{"compound": "cubic diamond (carbon)", "system": "Ru_C, neutral", "method": "r2SCAN meta-GGA", "off-center displacement of Ru [Å]": 0.00}